Simulation summary

[r²SCAN] InGaZnO₄ (amorphous, low density, 5.24 g/cm³), In atom (bonded to 5 O; 3.90 Å from the defect) at an O vacancy holding one H (charge +1; as H on metal; the missing O was bonded to 1 Ga and 2 Zn; nearest metals Ga at 1.6 Å, Zn at 2.0 Å, Zn at 2.1 Å, Zn at 3.4 Å and Ga at 3.6 Å) (remark: not checked against measurements; a learned potential made the glass; without the cell's charged background, about 0.2 eV higher per unit of positive charge; with the core hole its sign may differ): initial-state In 1s core-level binding energy shift relative to the In average in the defect-free film = 0.18 eV, initial-state In 1s core-level binding energy shift relative to the same atom in the defect-free structure = 0.14 eV